We ran harmonic transition-state theory on rev-vdW-DF2 on the reaction SiH4* → SiH3* + H* on Si-terminated MnP-type RhSi(011) (axes b < a < c) precovered with 4.4 CH2CHCH2 per nm² (1.58 nm² cell) (remark: this method missed its lab check on clean surfaces' barriers; the saddle has no imaginary mode on a rigid slab; the saddle is mainly another motion than the bond's breaking) and found that its log10 of the forward rate constant in s⁻¹ (200 °C) is 2.2, its log10 of the forward rate constant in s⁻¹ (300 °C) is 3.6, its log10 of the forward rate constant in s⁻¹ (400 °C) is 4.6, its log10 of the backward rate constant in s⁻¹ (300 °C, per site at unit coverages) is -2.2 and its log10 of the reaction probability per collision from the gas (300 °C, if the layer doesn't block it) is -8.5.